rhombohedral LaAlO3 in R-3c, vacancy–Si defect pair (Va_La–Si_Al), charge -2, atom: Si with 6 O at 1.79 to 1.85 Å, part of the defect; PBEsol ΔSCF on r2SCAN geometries (remark: such values missed their lab check; the frozen core may make Si's shifts 10 to 20% too large); Si 2p core-level binding energy shift relative to substitutional Si on the Al site in charge state +1 -0.29 eV